First-principles data

Within r2SCAN, Bi16HgZr15O56 in P1 is found to have a mean atomic volume of 14.9 Å3/atom.
Mg3ZnO4 in Pm-3m (put: acceptor, on: cation, density: 19, kelvin: 700, level: hse06-edges, depth: 0.41) was studied in py-sc-fermi, on r2SCAN's energies with HSE06's band edges (remark: with a chosen level of 0.41 eV), where its log10 of the free hole concentration in cm⁻³ at 700 K equals 18.4 and its electron chemical potential at 700 K measured from the top of the valence band equals 0.39 eV.